r²SCAN+U gives CuNi2Mn3(PO4)6 (#1) a magnetization of 0.34 T and a spin polarization at EF of 100 %.
r²SCAN+rVV10 gives C10H8I2N2Zn (#15) a b-axis hole mass mh,b of 5.1 m0, an effective mass of holes at 16° to the a-axis of 15 m0 and a mh at 16° to the (001) plane normal of 22 m0.
DFT (r2SCAN) gives Lu4Ru7Ge6 (Im-3m) a λ_dip (reflectance) of 460 nm and a dip reflectance of 44 %.
r²SCAN+rVV10 predicts that Sn(BF4)2 (C2/m) has a Vzz(Sn) of -5.57 ×10²¹ V/m², an EFG asymmetry (Sn) of 0.38, a Vzz(B) of 0.06 ×10²¹ V/m², an EFG asymmetry (B) of 0.33, a B NQCC (absolute value) of 0.059 MHz and a highest pure quadrupole resonance frequency of boron of 0.030 MHz.
DFT (r2SCAN) predicts that Pd5Au2Ga (I4/mmm) has a magnetization of 0.036 T and a spin polarization at EF of -36 %.
DFT (r2SCAN) predicts that Cu2ZrTeSe2 (#12) has an energy offset between the first and second valence bands of 0.19 eV.
DFT (r2SCAN) gives La3Ir7Zn2 (#166) a DOS at EF with SOC of 0.39 per eV per atom and a spin-orbit-corrected cohesive energy E_coh of 5.61 eV/atom.
r²SCAN shifted to the HSE06 gap predicts that Ra2Cu2O3 (#12) has a direct absorption onset at α = 1 μm⁻¹ of 3.66 eV, a calculated onset–gap separation (E_onset − E_gap) of 0.57 eV, a direct absorption onset at α = 10 μm⁻¹ of 4.22 eV, a direct-transition absorption coefficient α(589 nm) of 0.00 per μm and an ideal solar conversion efficiency of a 0.5 micron thick PV cell without phonon-assisted absorption of 0.7 %.